DFT results

SrZrO3 (R3m) was studied in HSE06 hybrid DFT, where its calculated band gap equals 5.0 eV. Within HSE06@PBE, KBiO3 (R-3c) (remark: doubtful: the step to a band edge, which was taken from another method's bands, may not hold here) is found to have a calculated band gap of 0.4 eV. In experiments on KBiO3 (phase not stated), the band gap is 2.04 eV.